Crystal, Symmetry, System, Functional, Remark, Result
FeCaO2Cl, C2/m, "(100) surface, 4.7 Å slab", SevenNet-0 (machine-learned potential), not the ground state, surface energy per unit area 0.67 J m⁻²
Ta5Nb2C7, R-3m, "Cl substituting for C (site 3 of 4), 4.76% Cl", HSE12s, -, average DOS within approximately ±0.4 eV of the Fermi level 0.267 states/eV per atom
SnRh6Mg5, Cmmm, "(010) surface, 6.6 Å slab", vdW-DF-cx, doubtful, average DOS within approximately ±0.2 eV of the Fermi level 0.767 states/eV per atom
Ni2Pt2W, C2/m, "neutral H at an interstitial site, 30 atoms per supercell, pure elements as reference", PET-OMat-S (machine-learned potential), -, formation energy E_f 0.34 eV
Cu2Ge, P4/nmm, -, DFT (LDA), -, average DOS within approximately ±0.2 eV of the Fermi level 0.345 states/eV per atom
VInO4-I, -, "Te-for-In substitution (site 1 of 2), Te doping level: 25%", hybrid DFT (HSE06), -, length of lattice vector a 9.897 Å; unit-cell edge length b 9.885 Å; c-axis lattice parameter 6.970 Å; avg. dopant–NN distance (6 neighbors) 2.472 Å; volumetric strain based on volume per atom 1.567 %
Ag4Cu, P4/mmm, -, hybrid DFT (HSE06), -, computed bandgap 0.00 eV
CaCsHClF, Pmmm, -, DFT (r2SCAN), -, average volume per atom 24.1 Å^3/atom